N2S3O (space group Cc) was studied in r2SCAN+D3(BJ), where its minimum first-shell distance around N equals 1.563 Å and its maximum first-shell bond length around nitrogen equals 1.636 Å. Within r2SCAN, monoclinic Ca₂N₂F (space group C2/c) is found to have a minimum first-shell distance around N of 1.327 Å and a maximum first-shell bond length around nitrogen of 1.327 Å. Within r2SCAN, monoclinic ordered Sc₀.₇₅Al₀.₂₅N (space group C2/m) is found to have a minimum first-shell distance around N of 2.128 Å and a maximum first-shell bond length around nitrogen of 2.273 Å. Within HSE06, tetragonal copper nitroprusside (FeCuC₅N₆O) (+2.4% biaxial strain in (001), no Poisson relaxation) (remark: doubtful: two programs disagree under PBEsol) is found to have a minimum first-shell distance around N of 1.112 Å. Within HSE06, monoclinic CaC₂N₂Se₂ (space group C2/c) is found to have a minimum first-shell distance around N of 1.171 Å and a maximum first-shell bond length around nitrogen of 1.171 Å. Within r2SCAN, monoclinic Ga₃GeCN₃ (space group Pm) is found to have a minimum first-shell distance around N of 1.903 Å and a maximum first-shell bond length around nitrogen of 1.981 Å.